Calculated properties

CaPt₆Ga₄ (P6̄m2, hexagonal) was studied in r2SCAN, where its compression modulus equals 171 GPa.
Zr3In (Pm-3m) was studied in r2SCAN, where its compression modulus equals 100 GPa.
Within r2SCAN, ThCu4Zn2 (I4/mmm) is found to have a compression modulus of 121 GPa.
Within r2SCAN, Sc₅As₄Te (Immm, orthorhombic) is found to have a compression modulus of 86 GPa.
Within r²SCAN+rVV10, Tl₂MnCl₄ (I4/mmm, tetragonal) is found to have a compression modulus of 31 GPa.
Within r²SCAN+rVV10, Zr₃GaO (Pnma, orthorhombic) is found to have a compression modulus of 152 GPa.
ScCrTeO6 (P321) was studied in r²SCAN+U, where its compression modulus equals 183 GPa.
Dy4GeTe3 (Cmmm) was studied in r²SCAN+rVV10, where its compression modulus equals 70 GPa.